Cs<sub>2</sub>KRbTe<sub>4</sub>Se<sub>2</sub> in Cm, #8 by optPBE-vdW -> heat of formation -0.79 eV atom⁻¹
AuCuIn<sub>2</sub>Te<sub>4</sub> (gold copper indium telluride) in I-4, #82 by optB88-vdW -> bulk modulus B 43 GPa
intermetallic SrZnGa<sub>2</sub>Sn in Imm2, #44, neutral Sn<sub>i</sub>, 25-atom supercell by DFT-r2SCAN -> maximum change in position of a host atom 0.605 Å
Mg<sub>4</sub>TiSiO<sub>8</sub> in C2/m, #12, neutral Va<sub>O</sub> (next to 3 Mg and 1 Ti), vs. pure elements, 28 atoms/cell by DFT-r2SCAN -> energy of formation 6.78 eV
corundum-type indium sulfide, Ga<sub>In</sub>, substituted fraction x = 1/12 by DFT-r2SCAN -> unit cell dimension a 6.563 Å, unit cell dimension c 17.66 Å, average distance from the impurity site to the 6 nearest atoms 2.513 Å, change in average atomic volume -1.584 %
TaMo<sub>2</sub>S<sub>6</sub> (tantalum molybdenum sulfide), neutral Va<sub>Mo</sub> (site 1 of 2) in a sheet, 27-atom supercell by DFT-PBEsol -> near-Fermi-level density of states (DOS, window half-width ≈ 0.4 eV) 0.476 states/eV per atom
W<sub>2</sub>Mo<sub>3</sub>S<sub>9</sub>Se, neutral Va<sub>S</sub> (site 8 of 9) in a sheet, 30-atom supercell by optPBE-vdW (remark: doubtful) -> electron affinity (EA) 4.81 eV
Sc<sub>2</sub>GeSb<sub>2</sub>Te<sub>7</sub> in P-3m1, #164, P<sub>Te</sub> (next to 3 Sc), substituted fraction x = 1/21 by r2SCAN+rVV10 -> unit cell dimension a 4.181 Å, unit cell dimension c 23.78 Å, average distance from the impurity site to the 3 nearest atoms 2.497 Å, change in average atomic volume -2.615 %
CaYSe<sub>2</sub> (calcium yttrium selenide) in R-3m, #166 by r2SCAN-L -> near-Fermi-level density of states (DOS, window half-width ≈ 0.4 eV) 0.386 states/eV per atom
Y2Co3Rh in R-3m by DFT-PBEsol (remark: not the ground state) -> bulk modulus B 115 GPa
SnLaSbO6 in No. 162 by B1WC -> computed bandgap energy 3.45 eV
Hg<sub>2</sub>Zn<sub>2</sub>OF<sub>6</sub> in Fd-3m, #227, neutral Va<sub>O</sub>, vs. pure elements, 44 atoms/cell by DFT-HSE06 (remark: doubtful: it includes the strain energy of another functional's geometry) -> energy of formation 1.79 eV